Computed values

Compound  System  Functional  Remark  Energy above the lowest structure found for this film [meV per cation]
freestanding Hf₀.₅Zr₀.₅O₂ membrane with (101) faces and 6 cation layers, derived from the polar oIII polymorph (Pca2_1)  polar axis along c, alternating Hf and Zr planes, clean surfaces  r2SCAN+rVV10  not checked against measurements; includes the effect of the field from its faces' net charge; it may have no barrier to the lower form; only metastable  25